Simulation summary

## p(2×2)-O/Ir(111) (0.25 ML, fcc hollow), surface Ir atom (bonded to O and 9 Ir, and to Br of the adsorbate; 1.1 Å below the adsorbate-free surface's top heavy atom) beside intact adsorbed SiBr4, at a coverage of 0.98/nm²
r²SCAN+rVV10 results
remark: at best metastable, as a reacted form is lower
bond length Ir-O: 2.04 Å
shortest bond length Ir-Ir: 2.62 Å
longest bond length Ir-Ir: 2.91 Å
bond length Ir-Br (to the adsorbate): 2.67 Å